DFT results

| crystal | symmetry | case | functional | remark | isotropic HFCC of ⁷Li [MHz] | ⁷Li dipolar hyperfine coupling T (A∥ = a_iso + 2T) [MHz] | ⁷Li quadrupole coupling constant (QCC) [MHz] | spin density integrated over the atom's Voronoi cell [electrons] |
|---|---|---|---|---|---|---|---|---|
| InGaZnO4 | P2/m | Li on Zn's site next to N on O's site, Ga and Zn ordered in rows, charge +1, spin 1/2, on the O site with 2 Ga and 2 Zn at a mean 2.03 Å, about C1 symmetry, nucleus: Li with 4 O at 1.85 to 2.05 Å, part of the defect, 3.1 Å from the atom with the most spin | PBEsol on HSE06 geometries | this charge is never the stable one | -0.08 | 0.57 | -0.10 | 0.000 |